Simulation summary

- GeSe<sub>2</sub> (I-42d), tungsten-for-germanium substitution (WGe), substituted fraction x = 1/10: TASK calculated gap between filled and empty levels 0.933 eV
- RbScHgF<sub>6</sub> (P312), oxygen-for-fluorine substitution (OF), with 16.7% oxygen: r²SCAN calculated gap between filled and empty levels 1.646 eV
- rhombohedral LaAlO<sub>3</sub> (R-3c), ruthenium-for-aluminum substitution (RuAl), with 12.5% ruthenium: HSE06 calculated gap between filled and empty levels 2.182 eV, net spin moment of the cell 1 μB, largest spin moment on one atom 0.812 μB
- InAl<sub>5</sub>As<sub>3</sub>Sb<sub>3</sub> (P3m1), neutral aluminum-on-antimony antisite defect (AlSb) (site 1 of 3), cell size N<sub>atoms</sub> = 36: GGA-PBEsol (remark: doubtful: the moment doesn't fit the electron count, so bands are partly filled on this k-mesh) calculated gap between filled and empty levels 0.000 eV
- ZrTi<sub>2</sub>Sn<sub>2</sub>S<sub>10</sub> (P3m1), neutral lithium interstitial (Li<sub>i</sub>), cell size N<sub>atoms</sub> = 45: rVV10 calculated gap between filled and empty levels 0.000 eV
- Hg6SSe5 (Cm), neutral Se interstitial, 24-atom cell: r²SCAN calculated gap between filled and empty levels 0.000 eV
- In<sub>3</sub>AlP<sub>2</sub>Sb<sub>2</sub> (P1), silicon-for-aluminum substitution (SiAl) (next to 3 P and 1 Sb), substituted fraction x = 1/4: SCAN calculated gap between filled and empty levels 0.000 eV
- chalcopyrite CuInS<sub>2</sub> (I-42d), rhodium-for-indium substitution (RhIn), substituted fraction x = 1/8: r²SCAN calculated gap between filled and empty levels 0.000 eV
- In3Ga3AlAs7 (P1): SG4 calculated gap between filled and empty levels 0.103 eV
- In3Ga2N5 (I-4m2), Cd substituting for In (site 2 of 2), 1 in 15: GGA-PBEsol calculated gap between filled and empty levels 0.000 eV
- MgV2O2F6 (C2): PBE0 calculated gap between filled and empty levels 3.926 eV, largest spin moment on one atom 0.846 μB
- alpha-CuGaO<sub>2</sub>, chromium-for-copper substitution (CrCu), with 25% chromium: LDA calculated gap between filled and empty levels 0.000 eV
- beta-Ge<sub>3</sub>N<sub>4</sub> (P6<sub>3</sub>/m), arsenic-for-nitrogen substitution (AsN) (site 2 of 2), substituted fraction x = 1/24: HSE06 calculated gap between filled and empty levels 1.899 eV
- Ta<sub>3</sub>Nb<sub>5</sub>P<sub>8</sub> (P1), neutral missing phosphorus atom (VP) (site 5 of 5), cell size N<sub>atoms</sub> = 32: HSE06 calculated gap between filled and empty levels 0.000 eV
- AsTe (P-3m1), S substituting for As (site 1 of 3), 1 in 24: HSE06+D3(BJ) calculated gap between filled and empty levels 0.000 eV
- In<sub>2</sub>Ga<sub>3</sub>Sb<sub>5</sub> (I-4m2), neutral missing gallium atom (VGa) (site 2 of 2), cell size N<sub>atoms</sub> = 30: GGA-PBEsol calculated gap between filled and empty levels 0.000 eV
- MgBeSi2P4 (I-4), In substituting for Si (site 1 of 2), 1 in 10: HSE06 calculated gap between filled and empty levels 0.000 eV, net spin moment of the cell 0.999 μB, largest spin moment on one atom 0.070 μB
- Cs<sub>7</sub>KCd<sub>4</sub>Pb<sub>4</sub> (Cm), two dopants in close proximity: GGA-PBEsol calculated gap between filled and empty levels 0.199 eV
- HgZn<sub>2</sub>S<sub>2</sub>Se (P3m1), gold-for-mercury substitution (AuHg), substituted fraction x = 1/4: HSE06 calculated gap between filled and empty levels 0.000 eV
- Sn3Si13 (Pm), Ga substituting for Sn (site 2 of 3), 1 in 6: LDA calculated gap between filled and empty levels 0.000 eV
- SnGe<sub>2</sub>Se<sub>2</sub>Te (P3m1), gallium-for-germanium substitution (GaGe) (site 2 of 4), substituted fraction x = 1/12: HSE06 calculated gap between filled and empty levels 0.000 eV
- Pb8Se3Te5 (P2/m), Bi substituting for Te (site 1 of 3), 1 in 10: GGA-PBEsol calculated gap between filled and empty levels 0.000 eV
- CdHgSSe (P3m1), iodine-for-sulfur substitution (IS) (next to 4 Cd), substituted fraction x = 1/9: BEEF-vdW calculated gap between filled and empty levels 0.000 eV
- ZrVSi2O7 (C2), neutral H interstitial, 33-atom cell: SCAN+rVV10 calculated gap between filled and empty levels 0.000 eV